According to BEEF-vdW, Ba4TeI4 [No. 12] (remark: doubtful: it includes the strain energy of another functional's geometry) has a ΔE_f of -1.8 eV/atom.

At the WC level, magnesium tungstate (MgWO4) [No. 88] (remark: doubtful: it includes the strain energy of another functional's geometry) shows a ΔE_f of -2.4 eV/atom. Experimentally, MgWO4 (monoclinic, P2/c) has a formation enthalpy of -2.6185 eV/atom (298.15 K).